First-principles data

formula  symmetry  case  functional  result
PtAu4Cu5  P4/mmm  -  PET-MAD-S 1.6 (machine-learned potential)  formation energy from the elements -0.07 eV per atom
TaV3Ga2C2  P3m1  Fe substituting for V (site 1 of 3), 16.7% Fe  PBEsol  D(E) averaged from about 0.4 eV below to about 0.4 eV above E_F 0.561 states/eV per atom; degree of spin polarisation around E_F -9.37 %; maximum spin magnetic moment on a single atom 1.240 Bohr magnetons
MgHfPtPd  F-43m  (110) surface, 4.6 Å film  PBEsol  surface energy 1.51 J m⁻²
Mg5Ta3N8  R-3m  neutral O interstitial, 32-atom cell  BEEF-vdW  D(E) averaged from about 0.4 eV below to about 0.4 eV above E_F 0.156 states/eV per atom
Hf₅Sn₄  P6₃/mcm, No. 193  Sb-on-Sn substitution (Sb(Sn)) (8-fold site), site fraction 1/16  PET-MAD-S 1.6 (machine-learned potential)  energy of substitution -0.27 eV
C14 TaV₂  -  -  r2SCAN  D(E) averaged from about 0.4 eV below to about 0.4 eV above E_F 0.970 states/eV per atom
CuTiGe  I4/mmm, No. 139  -  HSE06  calculated E_gap 0.00 eV
Pb₅Sn₂Se₇(010) surface  C2/m, No. 12  13.4 Å slab  MS0  ionisation energy 4.31 eV
TaMo₂N₃  P3̄1m, No. 162  -  PBEsol  calculated E_gap 0.00 eV
La₃Zn₂  I4/mmm, No. 139  Gd-on-La substitution (Gd(La)) (13-fold site), site fraction 1/15  PBEsol  D(E) averaged from about 0.4 eV below to about 0.4 eV above E_F 1.060 states/eV per atom; degree of spin polarisation around E_F -4.01 %; total spin magnetic moment of the cell 7.357 Bohr magnetons; maximum spin magnetic moment on a single atom 7.156 Bohr magnetons
Mo2W3Al  Cm  -  r2SCAN  volume 15.6 Å³/atom
Bi₂In₂Sb₂Te₉  C2/m, No. 12  freestanding sheet, 2-layer slab  LDA  electron affinity χ 5.02 eV